Simulation summary

monoclinic Ir<sub>4</sub>Si<sub>5</sub> (P2<sub>1</sub>/m) (geometry optimized at the r²SCAN level, axis convention b < a < c) was studied in LAK + Boltzmann transport with a constant mean free path (remark: the same calculation in r2SCAN missed its lab check; so anisotropic that a polycrystal's value can lie far from the mean), where its ordinary ⟨R<sub>H</sub>⟩ (295 K, B → 0, orientation average) equals -4.46 ×10⁻¹⁰ m³/C.
adsorbed cyclo[CH(SiI<sub>3</sub>)CHCHCHCH] on the Si-terminated tetragonal MoSi<sub>2</sub>(112) surface was studied in rev-vdW-DF2 (remark: this method missed its lab check), where its chemisorption or physisorption energy (negative if bound) equals -2.15 eV and its formation energy with HI(g), SiH<sub>4</sub>(g), CH<sub>4</sub>(g) and H<sub>2</sub>(g) as reference species equals 1.66 eV.
Within r2SCAN meta-GGA, interstitial H in wurtzite AlN (P63mc) (charge +1) is found to have a distance between H and its nearest N neighbour of 1.01 angstrom, a distance between H and its nearest Al neighbour of 1.96 angstrom and a H–Al distance (2nd to 4th nearest Al atoms) of 2.34 angstrom.
Triisobutylaluminium adsorbed on bare Ru(0001) (1.57 nm² cell) was studied in rev-vdW-DF2//r2SCAN+rVV10 (remark: this method missed its lab check on desorption), where its molecular adsorption energy, E(surface + molecule) − E(surface) − E(molecule) equals -2.63 eV.
non-polar orthorhombic (Pbcn) HfO2 with Be on 6.25% of the cation sites and compensating vacancies on 3.12% of the O sites (stress-free, one quasi-random Hf30Be2O62 cell) was studied in r2SCAN+rVV10, where its mean atomic charge of Be from Bader analysis equals 1.76 e, its mean atomic charge of Hf from Bader analysis equals 2.73 e and its mean atomic charge of O from Bader analysis equals -1.38 e.
Within r2SCAN + SOC + Boltzmann transport with a constant mean free path, cubic LuNi<sub>4</sub>Sn (F-43m) (r2SCAN lattice parameters and atomic positions) (remark: not checked against measurements) is found to have an orbital contribution to the transverse MR ratio (3-axis avg., B·λ = 100 T·nm) of 2.1 %, an orbital contribution to the transverse MR ratio (3-axis avg., B·λ = 1000 T·nm) of 42 %, a longitudinal orbital MR (three-axis average, field × mean free path = 100 T nm) of 1.2 % and a longitudinal orbital MR (three-axis average, field × mean free path = 1000 T nm) of 19 %.
Within r2SCAN on r2SCAN+rVV10 geometries, a surface Si atom (bonded to 3 Si, and to O of the adsorbate; 2.0 Å below the adsorbate-free surface's top heavy atom) beside reacted CO2 (turned into C2H3O2 (with CH3 from the slab, on Si)) on Si(111) with a full monolayer of CH<sub>3</sub> in on-top sites (at a coverage of 0.87/nm²) (remark: other products may be lower) is found to have an initial-state Bader charge of Si (no core hole) of 0.45 e and a net Bader charge of the core-ionized silicon atom, core-hole charge included of -0.43 e.
The band of the O-H stretch of weakly hydrogen-bonded OH bonded to two Al (3 modes per cell) at the reacting site after the step O-H* + HfCl4 → O-HfCl3* + HCl on hydroxylated α-Al2O3(0001), with 15.3 bridging OH per nm² (1.4 nm² cell) was studied in r2SCAN+rVV10 (remark: not checked against measurements; the product may have lower forms), where its IR band intensity per simulation cell (electric field along the surface normal) equals 240 km/mol.